RbRhTe2 [P63/mmc] by full matrix elements in PBEsol, on HSE06's bands → electron mobility μe (full matrix elements) 450 cm2/V·s
AgZn2GaSe4 [I-4, tetragonal], carriers: electrons by full matrix elements in PBEsol, on HSE06's bands → electron mobility μe (full matrix elements) 1200 cm2/V·s
Ag2BeGeSe4 [I-4], carriers: electrons by full matrix elements in PBEsol, on HSE06's bands → electron mobility μe (full matrix elements) 820 cm2/V·s
KRhTe2 [R-3m, rhombohedral], carriers: electrons by full matrix elements in PBEsol, on HSE06's bands → electron mobility μe (full matrix elements) 810 cm2/V·s
TlHoTe2 [R-3m, rhombohedral] by full matrix elements in PBEsol, on HSE06's bands → electron mobility μe (full matrix elements) 37 cm2/V·s
β-NaFeO2-type zinc germanium nitride by full matrix elements in PBEsol, on HSE06's bands → electron mobility μe (full matrix elements) 1000 cm2/V·s
BaMg2BiSb [P3m1, trigonal], carriers: electrons by full matrix elements in PBEsol, on HSE06's bands → electron mobility μe (full matrix elements) 100 cm2/V·s
CsNdSb4O12 [P-31m, trigonal], carriers: electrons by full matrix elements in PBEsol, on HSE06's bands → electron mobility μe (full matrix elements) 44 cm2/V·s
CdInAlTe4 [I-4, tetragonal] by full matrix elements in PBEsol, on HSE06's bands → electron mobility μe (full matrix elements) 120 cm2/V·s
1T-platinum disulfide, carriers: electrons by full matrix elements in PBEsol, on HSE06's bands → electron mobility μe (full matrix elements) 360 cm2/V·s
Ge5S6 [F-43m, cubic], carriers: both by full matrix elements in PBEsol, on HSE06's bands → electron mobility μe (full matrix elements) 530 cm2/V·s
MgZn7Se8 [F-43m, cubic] by full matrix elements in PBEsol, on HSE06's bands → electron mobility μe (full matrix elements) 630 cm2/V·s
MgHgSi2P4 [I-4, tetragonal], carriers: both by full matrix elements in PBEsol, on HSE06's bands → electron mobility μe (full matrix elements) 380 cm2/V·s, hole mobility calculated with full matrix elements 66 cm2/V·s
GaAlSb2 [P-4m2, tetragonal] by full matrix elements in PBEsol, on HSE06's bands → electron mobility μe (full matrix elements) 3800 cm2/V·s